DFT results

formula & space group & method & magnetization M [μB/atom] \\
\hline
orthorhombic NaAlF₄ & Cmc2₁ & r²SCAN+rVV10 & 0.00 \\
ThMgNi2Bi2 & P-4m2 & r²SCAN+rVV10 & 0.00 \\
orthorhombic WO₂Cl₂ & Pmn2₁ & r²SCAN & 0.00 \\
NaCdSb & Pnma & optB86b-vdW & 0.00 \\
hexagonal Cu₂Al & P-62m & r²SCAN & 0.00 \\
KF3 & Pnnm & r²SCAN+rVV10 & 0.00 \\
MgTiH4 & P4/mmm & r²SCAN & 0.00 \\
tetragonal MgGe & P4/mmm & r²SCAN & 0.00 \\
rhombohedral In₃AsTe₃ & R3m & r²SCAN+rVV10 & 0.00 \\
KHgCl & Cmcm & r²SCAN & 0.00 \\
tetragonal CuCdSbSe₄ & I-4 & r²SCAN+rVV10 & 0.00 \\
tetragonal BaPtS₂ & P4/mbm & r²SCAN+rVV10 & 0.00 \\
tetragonal BaSnTeS & P4/nmm & r²SCAN+rVV10 & 0.00 \\
K2Au3Tl & P63/mmc & GGA-PBEsol & 0.00 \\
tetragonal MnPd₂H & I-4m2 & r²SCAN & 0.00 \\
RbAlBr4 & Pnma & r²SCAN & 0.00 \\